DFT results

formula & space group & case & functional & remark & net spin magnetization integrated over the cell [Bohr magnetons] & highest spin magnetic moment among all atomic sites [Bohr magnetons] \\
\hline
Mg2Cd4Se3Te3 & P3m1 & substitutional Sb impurity at the Cd site (site 2 of 4), on 1 of 12 sublattice sites & PBE & doubtful: the moment doesn't fit the electron count, so bands are partly filled on this k-mesh & 0.778 & 0.201 \\
HCaOCl & P6_3mc & substitutional P impurity at the O site, with 25% phosphorus & rSCAN & doubtful: the moment doesn't fit the electron count, so bands are partly filled on this k-mesh & 0.844 & 0.086 \\
CdZnGe2O6 & R3 & neutral Ge vacancy (site 2 of 2), 40-atom simulation cell & PBEsol & - & 4.001 & 0.424 \\
schafarzikite-type NiSb2O4 & - & neutral Sb vacancy, 28-atom simulation cell & LDA & not the ground state & 5.01 & 0.997 \\